{"formula": "Hf2N3O2Ta", "sg": "Cmcm", "case": "(023) surface", "xc": "r²SCAN", "surface energy σ [J m⁻²]": 1.37}
{"formula": "intermetallic Ba3Pt2Bi7", "sg": "P2/m", "case": "(110) surface", "xc": "r2SCAN+rVV10", "remark": "perhaps lowered by a distortion", "surface energy σ [J m⁻²]": 0.52}
{"formula": "chalcopyrite magnesium germanium arsenide", "case": "(001) surface", "xc": "r²SCAN", "surface energy σ [J m⁻²]": 0.81}
{"formula": "Lu5Pd2Cu", "sg": "I4/mcm", "case": "(105) surface", "xc": "r²SCAN", "surface energy σ [J m⁻²]": 1.25}
{"formula": "Ta3AlSi5 (tantalum aluminum silicide)", "sg": "C2", "case": "(201) surface", "xc": "GGA-PBEsol", "surface energy σ [J m⁻²]": 2.30}
{"formula": "N3OZr4", "sg": "Cmmm", "case": "(010) surface", "xc": "r²SCAN", "surface energy σ [J m⁻²]": 1.58}
{"formula": "NaGaGeO4", "sg": "R3", "case": "(11-20) surface", "xc": "r²SCAN", "surface energy σ [J m⁻²]": 0.97}
{"formula": "Sc3Hf2B4N3", "sg": "P3m1", "case": "(10-14) surface", "xc": "r²SCAN", "surface energy σ [J m⁻²]": 2.08}
{"formula": "Ca2LaYGa2O8", "sg": "Pmc21", "case": "(010) surface", "xc": "r²SCAN", "surface energy σ [J m⁻²]": 1.06}
{"formula": "Pt3AuPb4", "sg": "P-3m1", "case": "(10-11) surface", "xc": "r²SCAN", "surface energy σ [J m⁻²]": 0.70}
{"formula": "InCrO3 (indium chromium oxide)", "sg": "Pnma", "case": "(100) surface", "xc": "r2SCAN+U", "surface energy σ [J m⁻²]": 1.73}
{"formula": "Ti4CuAu3", "sg": "Pmm2", "case": "(010) surface", "xc": "GGA-PBEsol", "surface energy σ [J m⁻²]": 1.97}
{"formula": "tantalum phosphide", "sg": "I4_1md", "case": "(112) surface", "xc": "r²SCAN", "surface energy σ [J m⁻²]": 2.39}
{"formula": "Na5WSbSe8", "sg": "Fdd2", "case": "(511) surface", "xc": "r2SCAN+rVV10", "remark": "perhaps lowered by a distortion", "surface energy σ [J m⁻²]": 0.30}
{"formula": "ZnTiV2O8 (zinc titanium vanadium oxide)", "sg": "C2/m", "case": "(10-1) surface", "xc": "r²SCAN", "surface energy σ [J m⁻²]": 0.51}
{"formula": "Al3F11", "sg": "C2/m", "case": "(001) surface", "xc": "r²SCAN", "remark": "may be polar", "surface energy σ [J m⁻²]": 1.14}
{"formula": "intermetallic Mn2Rh3Bi", "sg": "P-3m1", "case": "(11-20) surface", "xc": "r²SCAN", "surface energy σ [J m⁻²]": 1.34}
{"formula": "RaNbO3 (radium niobium oxide)", "sg": "P6_3/mmc", "case": "(10-12) surface", "xc": "r2SCAN+rVV10", "remark": "may be polar", "surface energy σ [J m⁻²]": 1.33}
{"formula": "Ni8In4TaTe8 (nickel indium tantalum telluride)", "sg": "P6_3/mmc", "case": "(10-11) surface, no spin", "xc": "r2SCAN+rVV10", "surface energy σ [J m⁻²]": 0.97}
{"formula": "Hf3CO", "sg": "R3m", "case": "(0001) surface", "xc": "r²SCAN", "surface energy σ [J m⁻²]": 1.47}
{"formula": "LuGaO3 (lutetium gallium oxide)", "sg": "P6_3cm", "case": "(11-20) surface", "xc": "r²SCAN", "surface energy σ [J m⁻²]": 1.03}
{"formula": "Eu2Pa2O7 (europium protactinium oxide)", "sg": "Fd-3m", "case": "(110) surface", "xc": "r²SCAN", "surface energy σ [J m⁻²]": 1.07}
{"formula": "bixbyite-type samarium oxide", "case": "(110) surface", "xc": "r²SCAN", "surface energy σ [J m⁻²]": 1.23}
{"formula": "Bi7O48PdPtSc7Sr16", "sg": "P1", "case": "(112) surface", "xc": "r²SCAN", "remark": "may be polar", "surface energy σ [J m⁻²]": 1.32}